hexagonal lanthanum sesquioxide (P-3m1), N_O-Si_La associate, q = +1, S = 1/2, 6-fold coordinated O site with a mean La–O distance of 2.73 Å, approximate Cs symmetry by PBEsol on HSE06 geometries (remark: this charge is never the stable one) => spin population summed over all La atoms 0.06 electrons, spin population summed over all N atoms 0.83 electrons, spin population summed over all O atoms 0.11 electrons, spin population summed over all Si atoms 0.00 electrons